| Compound | System | Theory | Remark | Ground-state Bader charge of Hf [e] | Bader charge of Hf with the core hole (hole charge included) [e] | Hf local magnetic moment (spin part, ground state) [μ_B] | Spin magnetic moment localised on the hafnium site with the core-level vacancy present [μ_B] |
|---|---|---|---|---|---|---|---|
| hydroxyl-covered monoclinic HfO2(-111) with OH densities of 2.3 nm⁻² (terminal) and 2.3 nm⁻² (bridging) | surface Hf atom (bonded to 6 O, and to Cl of the adsorbate; 2.0 Å below the adsorbate-free surface's top heavy atom; one of 3 alike) beside the adsorbed product of the step O-H* + WCl5 → O-WCl4* + HCl, coverage 0.76 × 10¹⁴ cm⁻² | r2SCAN on r2SCAN+rVV10 geometries | the product may have lower forms | 2.61 | 2.69 | 0.01 | 0.15 |